{"formula": "monoclinic ordered Al0.25Ga0.75As", "sg": "Pm", "xc": "LDA", "crystallographic density D_x [g/cc]": 4.980, "nearest-neighbor distance averaged over all atoms [angstrom]": 2.435}
{"formula": "W2MoS6", "case": "two-dimensional structure", "xc": "GLLB-SC", "hole effective mass m_h* harmonically averaged over directions [m₀]": 0.452}
{"formula": "delta-MoN", "sg": "P63mc", "xc": "rSCAN", "DOS near E_F (about ±0.4 eV) [states/eV per atom]": 0.378}
{"formula": "rhombohedral NiO", "sg": "R-3m", "xc": "LDA", "total magnetic moment per atom [μB per atom]": 0.00}
{"formula": "orthorhombic ordered Ge0.5Si0.5O2", "sg": "Cmmm", "case": "uniaxial strain ε = +1.2% along [001]", "xc": "PBEsol", "static relative permittivity": 12.2}
{"formula": "rhombohedral ordered Cd0.75Hg0.25Te", "sg": "R3m", "xc": "PBE", "formation energy [eV atom⁻¹]": -0.38}
{"formula": "Hf2ZrAl", "sg": "Pmm2", "case": "+1.6% biaxial strain in the (010) plane, other dimensions held", "xc": "r2SCAN", "DOS near E_F (about ±0.2 eV) [states/eV per atom]": 0.792, "average Fermi velocity [10⁵ m/s]": 2.862}
{"formula": "hexagonal Fe7Al2Ga2", "sg": "P-6m2", "xc": "PBE", "crystallographic density D_x [g/cc]": 6.802, "nearest-neighbor distance averaged over all atoms [angstrom]": 2.404, "lattice parameter along the a axis [angstrom]": 4.118, "unit-cell edge length c [angstrom]": 9.715, "average distance from the Fe site to its first coordination shell [angstrom]": 2.599}